Computed values

the YCl2⁺ + NCO + 2e⁻ channel in electron ionization of gas-phase YCl2(NCO) was studied in ωB97M-V//ωB97X-D3(BJ) (remark: not checked against measurements), where its thermochemical threshold Eth(0 K) equals 11.89 eV.
Within PBEsol ΔSCF on r2SCAN+rVV10 geometries, an F atom (in F5Mo; bonded to Mo, and to Ni of the surface) of reacted MoF6 (split into F4Mo (on Ni and Si) and 2 × F (on Si)) on clean NiSi(010) surface (indexed in Pnma with b as the shortest axis) (at a coverage of 0.89/nm²) (remark: not checked against measurements; the thin slab distorts; the surface is metastable, as it has a lower form; other products may be lower) is found to have a F 1s binding energy shift relative to F bonded to Mo in gas-phase MoF6 (work function of the adsorbate-free surface added) of -4.25 eV.
the gas-phase reaction Ba(NEtMe)2 → BaH(NEtMe) + MeN=CHMe was studied in ωB97M(2)//PBE0-D3(BJ) (remark: not checked against measurements), where its reaction enthalpy at 298 K equals 155.7 kJ mol⁻¹.
Within r2SCAN+rVV10//rev-vdW-DF2, SiF4* → SiF3* + F* on the Si-terminated tetragonal WSi2(112) surface (remark: the same calculation in rev-vdW-DF2 missed its lab check; DFT didn't follow the whole path) is found to have an activation energy from the adsorbed reactant of 0.96 eV and a transition-state energy relative to the gas-phase reactant of 0.70 eV.
Within ωB97M-V/C-PCM//B3LYP-D4 with no outer waters, the aqueous equilibrium [Zr(OH)4(H2O)2] + CH4N2O ⇌ [Zr(CH4N2O)(OH)4(H2O)] + H2O (ligand, in any protonation state: urea) (remark: not checked against measurements, and ωB97M-V/SMD's mean absolute error on binding constants is 8.1 log units) is found to have a decadic logarithm of Keq at 25 °C of 2.1.
Within PBEsol, the band of the antisymmetric C-H stretch of CH3 bonded to O (one mode per cell) at the reacting site after the step O-H* + Hf(MeCp)2Me(OMe) → O-Hf(MeCp)2(OMe)* + CH4 on hydroxylated α-Al2O3(0001), with 15.3 bridging OH per nm² (1.4 nm² cell) (remark: such values missed their lab check in r2SCAN+rVV10; the product may have lower forms) is found to have a harm. freq. of 2968 cm⁻¹.
A C atom (in C11H13Hf; bonded to 3 H and Hf) of reacted HfCp2Me2 (split into C11H13Hf (on O) and CH3 (on Mo)) on Mo(110) slab with a p(2×1) array of O adatoms in threefold-coordinated hollows (½ monolayer) (at a coverage of 0.89/nm²) was studied in PBEsol ΔSCF on r2SCAN+rVV10 geometries (remark: its lab check passed, but had no case like this; other products may be lower), where its C 1s BE (vs. EF, one-point calibration to experiment) equals 282.79 eV.
Within r2SCAN ΔSCF, a Ga atom (with a share of the trapped electrons; neighbours O at 1.86, 1.95 and 1.98 Å; nearest metal Ga at 2.45 Å; 1.48 Å from the defect) at an O vacancy (charge 0; the missing O was bonded to 1 In and 2 Ga; nearest metals Ga at 1.4 Å, Ga at 1.5 Å, In at 2.3 Å, In at 3.3 Å and In at 3.7 Å) in amorphous InGaZnO4 (cooled at 270 K/ps) (remark: not checked against measurements; a learned potential made the glass; includes a lasting rearrangement of the glass) is found to have a Ga 2p core-level binding energy shift relative to the Ga average in the defect-free film of 0.08 eV.
Within HSE06, C on Si's site next to Zn on Si's site in diamond cubic Si (Fd-3m) (charge 0, spin 1, about C3v symmetry) is found to have a sum of C atomic spin populations of 0.01 electrons, a sum of Si atomic spin populations of 1.75 electrons and a sum of Zn atomic spin populations of 0.23 electrons.
an O dangling bond (backed by one Si) near the interface of amorphous SiO2 on monolayer MoS2 (1.5 Å into the amorphous SiO2 from interface 1) was studied in HSE06+D3(BJ) (remark: one site in one model; shallow levels aren't counted; a metastable neutral radical may be missing), where its charge state stable throughout the bandgap of single-layer MoS2 equals -1 e.
the (11-20)-plane 180° domain wall of wz-MgSe (armchair-type inversion domain boundary (IDB)) was studied in r2SCAN+rVV10 (remark: this method missed its lab check), where its excess length normal to the domain wall equals 9 pm.
Within rev-vdW-DF2 with HSE06 band edges, the titanium interstitial in cubic boron phosphide (Δμi = 0 for all elements, relative to the elemental phases) (remark: a lower state may be missing; not checked against measurements) is found to have a ΔHf (EF = E_VBM + Eg/2) of 4.38 eV and a ground-state defect charge for EF − EV = Eg/2 of 1 e.